First-principles data

r2SCAN meta-GGA run on TiP-type HfP [P63/mmc], (10-10) surface, ending in P (out of Hf2P) over 2 Hf (out of Hf2P) and 2 P finished: vertical relaxation of surface phosphorus (negative towards the centre of the slab) = -0.17 Å
r2SCAN meta-GGA run on tetragonal Ni-Pt-Zn compound Ni₂Pt₃Zn [#123], (103)-oriented surface, top layer Ni₂Pt₃Zn, then Ni₂Pt₃Zn finished: vertical relaxation of surface platinum (negative towards the centre of the slab) = -0.03 Å, vertical relaxation of surface nickel (negative towards the centre of the slab) = -0.06 Å, vertical relaxation of surface zinc (negative towards the centre of the slab) = 0.14 Å
r2SCAN meta-GGA run on SrPtIn2 [Cmcm], (100) surface, ending in SrPtIn2 over SrPtIn2 finished: vertical relaxation of surface strontium (negative towards the centre of the slab) = -0.05 Å, vertical relaxation of surface platinum (negative towards the centre of the slab) = -0.21 Å, vertical relaxation of surface indium (negative towards the centre of the slab) = 0.04 Å
r2SCAN meta-GGA run on hcp technetium [#194], (0001)-oriented surface, top layer Tc, then Tc finished: vertical relaxation of surface technetium (negative towards the centre of the slab) = -0.06 Å
r²SCAN+rVV10 run on Ga4Sb3As [I-42m], (101) surface, ending in half a plane of As over Ga finished: vertical relaxation of surface arsenic (negative towards the centre of the slab) = -0.26 Å
r2SCAN meta-GGA run on CaBi2O6 [P42/mnm], (101) surface, ending in half a plane of O over half a plane of Ca, half a plane of O and BiO finished: vertical relaxation of surface oxygen (negative towards the centre of the slab) = 0.03 Å
r2SCAN meta-GGA run on tetragonal Ca-Rh-Sn compound CaRh₂Sn₂ [#129], (101)-oriented surface, top layer a half-occupied layer of Ca, then RhSn finished: vertical relaxation of surface calcium (negative towards the centre of the slab) = -0.48 Å
r2SCAN meta-GGA run on orthorhombic BaZnOS (barium zinc oxysulfide) [#63], (010)-oriented surface, top layer S, then Ba finished: vertical relaxation of surface sulfur (negative towards the centre of the slab) = -0.01 Å
r²SCAN+rVV10 run on TaTe3 [Cmcm], (041) surface, ending in Te over Te, Ta and Te finished: vertical relaxation of surface tellurium (negative towards the centre of the slab) = -0.17 Å
r2SCAN meta-GGA run on ZrTiAs [I4/mmm], (103) surface, ending in half a plane of Ti over As finished: vertical relaxation of surface titanium (negative towards the centre of the slab) = -0.16 Å
r2SCAN meta-GGA run on tetragonal barium niobium oxide Ba₂NbO₄ [#139], (001)-oriented surface, top layer O, then Ba finished: vertical relaxation of surface oxygen (negative towards the centre of the slab) = -0.10 Å
r2SCAN meta-GGA run on orthorhombic copper cadmium vanadium oxide CuCdVO₄ [#63], (100)-oriented surface, top layer O, then CuCdVO₂ finished: vertical relaxation of surface oxygen (negative towards the centre of the slab) = -0.29 Å
r2SCAN meta-GGA run on hexagonal hafnium manganese germanide HfMnGe [#189], (101̄0)-oriented surface, top layer Hf, then Ge finished: vertical relaxation of surface hafnium (negative towards the centre of the slab) = -0.20 Å
r2SCAN meta-GGA run on tetragonal Mg-Hf-Pt compound MgHf₂Pt₂ [#127], (110)-oriented surface, top layer a half-occupied layer of Mg, then Hf finished: vertical relaxation of surface magnesium (negative towards the centre of the slab) = -0.10 Å
r²SCAN+U run on Sr2CoNbO6 [Fm-3m], (311) surface, ending in half a plane of Nb over SrO3 finished: vertical relaxation of surface niobium (negative towards the centre of the slab) = -0.21 Å
r2SCAN meta-GGA run on B2 DyMg, (111)-oriented surface, top layer a half-occupied layer of Mg, then Dy finished: vertical relaxation of surface magnesium (negative towards the centre of the slab) = -0.25 Å
r2SCAN meta-GGA run on monoclinic yttrium iridium oxide YIrO₄ [#14], (101̄)-oriented surface, top layer 2 O, then O finished: vertical relaxation of surface oxygen (negative towards the centre of the slab) = -0.01 Å
r2SCAN meta-GGA run on Cu2CoSiS4 [I-42m], (001) surface, ending in half a plane of Cu over 2 S finished: vertical relaxation of surface copper (negative towards the centre of the slab) = -1.04 Å
r2SCAN meta-GGA run on triclinic Ag₂W₂O₇ (silver pyrotungstate) [#2], (010)-oriented surface, top layer a half-occupied layer of O, then O finished: vertical relaxation of surface oxygen (negative towards the centre of the slab) = 0.00 Å
r²SCAN+rVV10 run on antifluorite rubidium(I) oxide [#225], (110)-oriented surface, top layer Rb₂O, then Rb₂O finished: vertical relaxation of surface rubidium (negative towards the centre of the slab) = 0.08 Å, vertical relaxation of surface oxygen (negative towards the centre of the slab) = -0.26 Å
r2SCAN meta-GGA run on tetragonal barium gold oxide BaAu₂O₄ [#88], (110)-oriented surface, top layer a half-occupied layer of Au, then O finished: vertical relaxation of surface gold (negative towards the centre of the slab) = -0.11 Å
r2SCAN meta-GGA run on monoclinic palladium selenide Pd₇Se₂ [#14], (100)-oriented surface, top layer Pd, then Pd and Se finished: vertical relaxation of surface palladium (negative towards the centre of the slab) = -0.43 Å
r2SCAN meta-GGA run on orthorhombic Ti-W-Ir compound Ti₃WIr₂ [#65], (130)-oriented surface, top layer a half-occupied layer of Ti, then WIr₂ finished: vertical relaxation of surface titanium (negative towards the centre of the slab) = -0.15 Å
r2SCAN meta-GGA run on tetragonal Mn-Pt compound MnPt₈ [#139], (110)-oriented surface, top layer 3 Pt, then MnPt₂ finished: vertical relaxation of surface platinum (negative towards the centre of the slab) = -0.06 Å
r2SCAN meta-GGA run on Ba5Er2Al2ZrO13 [P63/mmc], (10-10) surface, ending in Al2O (out of Ba3Er2Al2O3) over half a plane of O, Ba3Er2O2 (out of Ba3Er2Al2O3) and 4 O finished: vertical relaxation of surface aluminum (negative towards the centre of the slab) = -0.38 Å, vertical relaxation of surface oxygen (negative towards the centre of the slab) = 0.36 Å
r2SCAN meta-GGA run on L10 NiCu [#123], (100)-oriented surface, top layer a half-occupied layer of Ni, then Cu finished: vertical relaxation of surface nickel (negative towards the centre of the slab) = -0.18 Å
r2SCAN meta-GGA run on tetragonal barium cerium zinc sulfide BaCe₂ZnS₅ [#140], (101)-oriented surface, top layer a half-occupied layer of S, then S and Ce finished: vertical relaxation of surface sulfur (negative towards the centre of the slab) = 0.01 Å
r²SCAN+rVV10 run on rhombohedral Sb₂Se₂S [#166], (0001)-oriented surface, top layer Se, then Sb finished: vertical relaxation of surface selenium (negative towards the centre of the slab) = 0.00 Å
r2SCAN meta-GGA run on AuSn [Pnma], (001) surface, ending in AuSn over AuSn finished: vertical relaxation of surface gold (negative towards the centre of the slab) = -0.11 Å, vertical relaxation of surface tin (negative towards the centre of the slab) = -0.12 Å
r2SCAN meta-GGA run on hexagonal Ba-Ir-Al compound BaIrAl₉ [#194], (112̄0)-oriented surface, top layer Al, then 2 Al finished: vertical relaxation of surface aluminum (negative towards the centre of the slab) = -0.51 Å
r2SCAN meta-GGA run on AlB2-type hafnium diboride, (101̄1)-oriented surface, top layer B, then Hf finished: vertical relaxation of surface boron (negative towards the centre of the slab) = -0.11 Å
r2SCAN meta-GGA run on hexagonal yttrium scandium nickel telluride Y₃Sc₃NiTe₂ [#189], (101̄0)-oriented surface, top layer Y, then Te finished: vertical relaxation of surface yttrium (negative towards the centre of the slab) = -0.13 Å